Calculated properties

| Compound | Symmetry | Case | Functional | Hole eff. mass (directional harmonic avg.) [m_0] | Strain energy per atom [meV atom⁻¹] | σ (uniaxial, tension positive) [GPa] |
|---|---|---|---|---|---|---|
| rhombohedral InAlO3 | R3c | -0.75% uniaxial strain parallel to [1-100] | PBEsol | 2.564 | 0.586 | -2.246 |